Simulation summary

Ca2Ir3Al in P6_3/mmc, hexagonal by r²SCAN → ⟨q_Bader⟩(Ca) 1.33 e, ⟨q_Bader⟩(Ir) -1.52 e, ⟨q_Bader⟩(Al) 1.90 e
Ba3Te2 in R-3m, rhombohedral by r2SCAN+rVV10 → imaginary dielectric function ε2 (interband only) at 0.5 eV 11, imaginary dielectric function ε2 (interband only) at 0.75 eV 4.2, imaginary dielectric function ε2 (interband only) at 1 eV 3.6, imaginary dielectric function ε2 (interband only) at 1.25 eV 2.5, imaginary dielectric function ε2 (interband only) at 1.5 eV 2.7, imaginary dielectric function ε2 (interband only) at 2 eV 1.1
Zr2AuGa3 in Fmmm by r²SCAN → average interband dielectric loss factor ε″ over the 800–2500 nm band 33
LaZnIn5 in P4/mmm, tetragonal by r²SCAN → mean Bader basin volume V_Bader of La 23.6 Å3, mean Bader basin volume V_Bader of Zn 17.8 Å3, mean Bader basin volume V_Bader of In 27.7 Å3
La2Mn2Si2C in C2/m, monoclinic by r²SCAN → resistivity–mean free path product along the worst axis 45.0 ×10⁻¹⁶ Ω m²
TaNb2W8 in C2/m, monoclinic by r²SCAN → elastic modulus c46 0.7 GPa
GaAl2B28 in P1, triclinic by r²SCAN → mean atomic volume 7.9 Å³ per atom
Ni5Ga3Sn2 in Cmcm by r²SCAN → elastic modulus c44 68.5 GPa, elastic modulus c55 68.5 GPa, elastic modulus c66 75.9 GPa